DFT results

- otherwise adsorbate-free Si0.5Ge0.5(001) 2×1 surface, epitaxially strained to Si (−2.0%), reaction OH* → O* + H* (decomposition of an adsorbed fragment; the group's H moves to a surface Si atom that is two bonds from its site, and its O atom bonds to a surface Ge atom that is bonded to its site) at the two atoms of one dimer (Si-OH and Si-H), 2.36 nm² simulation cell: r2SCAN+rVV10 (remark: one random arrangement of the alloy) H-Si bond length of the newly formed bond in the product 1.50 Å, O-Ge bond length of the newly formed bond in the product 1.89 Å